Calculated properties

Formula  Space group  System  Functional  Result
Ag2Cr2SbS6  #12  -  r2SCAN  V/N 22.7 Å3/atom
Pd2SrP4  #139  (100) surface, d_slab = 10.3 Å  r2SCAN  work function φ 4.46 eV